[RPBE//rev-vdW-DF2] MeCp-precovered Ru(0001) (1.9 ligands/nm²) with adsorbed CH₃CH₂OH, 1.59 nm² cell (remark: the same calculation in rev-vdW-DF2 missed its lab check on clean surfaces; the clean surface's cell may differ in width): shift in adsorption energy vs. the clean surface (positive if weaker) = 0.23 eV
[r2SCAN+rVV10//rev-vdW-DF2] CHOH adsorbed on Mo(110) precovered with 5.3 I per nm², 1.12 nm² cell (remark: the same calculation in rev-vdW-DF2 missed its lab check on clean surfaces; an adsorbed state may be short-lived): shift in adsorption energy vs. the clean surface (positive if weaker) = 0.68 eV
[r2SCAN+rVV10//rev-vdW-DF2] Rh(acac)(cod) adsorbed on Rh(211) precovered with 7.9 NH per nm², 1.78 nm² cell, acac: acetylacetonate, cod: 1,5-cyclooctadiene (remark: the same calculation in rev-vdW-DF2 missed its lab check on clean surfaces; the slab's lower magnetic state isn't used; it binds differently on the clean surface): shift in adsorption energy vs. the clean surface (positive if weaker) = 2.63 eV
[optB88-vdW//rev-vdW-DF2] N₂ adsorbate on Ir(111) predosed with 1.9 hfac per square nanometre, 1.61 nm² cell, hfac: hexafluoroacetylacetonate (remark: the same calculation in rev-vdW-DF2 missed its lab check on clean surfaces; the clean surface's cell may differ in width): shift in adsorption energy vs. the clean surface (positive if weaker) = 0.13 eV